{"formula": "monoclinic HfPt₃Se₈", "sg": "C2/m, no. 12", "case": "nanosheet, 1 ML", "xc": "rVV10", "cleavage energy [J/m2]": 0.41}
{"formula": "orthorhombic Ti₃Ir₂NiIn₂Al", "sg": "Amm2, no. 38", "case": "(010) surface, thickness t = 19.0 Å", "xc": "r²SCAN-L", "remark": "doubtful: it includes the strain energy of another functional's geometry", "surface energy [J/m2]": 1.71}